First-principles data

C_i near the SiO2/4H-SiC interface on the polar c-plane faces, a-SiO2/4H-SiC(000-1) C-face, interface 2, 4.5 Å into the a-SiO2, q = +2: 1 O + 1 Si neighbours, q = -2: 1 O + 2 Si neighbours; HISS (remark: one site in one model; includes a wider rearrangement of the stack; not converged with the cell's size; the same calculation in HSE06 missed its lab check); effective correlation energy U (charge +1) 0.64 eV
V_O near the orthorhombic Hf0.5Zr0.5O2(100)/amorphous Al2O3 interface, site bonded to 1 Hf and 2 Zr, 5.9 Å on the orthorhombic Hf0.5Zr0.5O2 side of interface 1; DFT (r2SCAN) (remark: one site in one model; the same calculation in HSE06 missed its lab check); effective correlation energy U (charge 0) 0.87 eV; effective correlation energy U (charge -1) -0.04 eV
oxygen vacancy near the interface of silicon (001) with Al2O3, 0.5 Å deep in amorphous Al2O3, measured from interface 2, the lower (001) face of Si, at a site with 1 Al and 1 Si nearest neighbours; DFT (r2SCAN) (remark: one site in one model; includes a wider rearrangement of the stack; not converged with the cell's size; a lower structure may be missing; the same calculation in HSE06 missed its lab check); effective correlation energy U (charge +1) -1.42 eV
germanium vacancy close to the Ge(001)/Al2O3 interface, in Ge, d = 7.6 Å from interface 1 (top Ge(001) face/Al2O3), site CN = 4 (Ge); TASK (remark: one site in one model; not converged with the cell's size; the same calculation in HSE06 missed its lab check); effective correlation energy U (charge -1) 0.19 eV
interstitial silicon near the interface of SiO2 on Si3N4, 2.3 Å into amorphous Si3N4 from interface 1, bonded to 2 N at charge +2 and to 1 N + 3 Si at charge -2; DFT (r2SCAN) (remark: one site in one model; its rebonding leaves an atom further out short of a bond; not converged with the cell's size; the same calculation in HSE06 missed its lab check); effective correlation energy U (charge +1) 1.85 eV
O_i point defect near the interface of a-Al2O3 on a-InGa3Zn2O8, within amorphous InGa3Zn2O8, 6.9 Å off interface 2, attached to 2 O in charge state q = +2, to 1 Ga and 2 In in charge state q = -2; TASK (remark: one site in one model; includes a wider rearrangement of the stack; the defect moves or rebonds away from this site; not converged with the cell's size; its depth differs with its charge; the same calculation in HSE06 missed its lab check); effective correlation energy U (charge 0) -0.56 eV; effective correlation energy U (charge -1) 0.17 eV
V_N near the a-Al2O3/a-Si3N4 interface, layer: amorphous Si3N4, distance from interface 2: 1.8 Å, bonded atoms: 3 Si; TASK (remark: one site in one model; the same calculation in HSE06 missed its lab check); effective correlation energy U (charge +2) -0.76 eV; effective correlation energy U (charge +1) 2.29 eV; effective correlation energy U (charge 0) 0.25 eV
an Al vacancy near the interface of pseudomorphic Al0.5Ga0.5N on GaN(0001), 1.0 Å into the Al0.5Ga0.5N from interface 2, the N face, (000-1), of GaN against Al0.5Ga0.5N, at a site bonded to 4 N; DFT (r2SCAN) (remark: one site in one model; the defect moves or rebonds away from this site; not converged with the cell's size; the same calculation in HSE06 missed its lab check); effective correlation energy U (charge +3) 0.91 eV